r2SCAN meta-GGA predicts that Sc₃Ti₁₃C₁₄ [Pm3̄m, no. 221] has an energy of formation of -0.9 eV/atom.
HSE06+D3 gives Li4Sr2BiSbI2 [R3m] a computed band gap of 1.6 eV.
r2SCAN+rVV10 predicts that Rb₃LiHf₁₁Te₂₄(001) [P1̄, no. 2] has an ionization energy of 5.1 eV.
r2SCAN+rVV10 predicts that the (01-12) surface of La2O3 [R-3c] has a surface energy of 0.9 J/m2.
r2SCAN meta-GGA gives CeGdO₃F [Cmme, no. 67] a shear modulus of 69 GPa and a Young's modulus of 182 GPa.
r2SCAN meta-GGA predicts that Ba₁₅V₃₂Sb₂O₈₃(SeO₃)₁₅ [Pm, no. 6] has a density of 4.39 g/cm³, an energy above competing phases of 13 meV/atom and a cohesive energy of 5.35 eV/atom.
r2SCAN meta-GGA gives K₂BaAu₄ [Immm, no. 71] a bulk modulus of 25 GPa.
r2SCAN meta-GGA predicts that Al₂V₄O₉ [P321, no. 150] (remark: the magnetic order is undecided) has a largest atomic moment of 1.50 μB and a magnetisation of 0.00 T.
r2SCAN+rVV10 predicts that LiTh2I3 [I4/mmm] has a density of 7.22 g/cm³, an energy above competing phases of 210 meV/atom, a cohesive energy of 3.98 eV/atom and a states at Fermi level of 0.58 per eV per atom.
r2SCAN meta-GGA gives PrLuO₂I₂ [P4mm, no. 99] a shear modulus of 18 GPa and a Young's modulus of 44 GPa.
r2SCAN+U gives In2V2O7 [C2/m] a volume of 13 Å³/atom.
r2SCAN+rVV10 gives Mg₃Se₂S(116) [I4̄m2, no. 119] a surface energy of 0.7 J/m2.
a fit to the RPA's screening (on r2SCAN's bands) gives SiPoO₄ [I4₁/amd, no. 141] an inverse range of the screening of 1.38 Å⁻¹.
the study of adsorption in HSE06+D4 (starting from r2SCAN+rVV10's structures) predicts that half-Heusler HfCoSb(110) [F4̄3m, no. 216] (slab: large) has an adsorption energy of NH3 by HSE06+D4 of -1.39 eV.
DFT (PBEsol) gives MgZrRh₂(331) [Fm3̄m, no. 225] a work function of 4.0 eV.
r2SCAN meta-GGA predicts that MgCd₂ZnSe₄ [I4̄, no. 82] has a net moment of 0.0 μB/atom.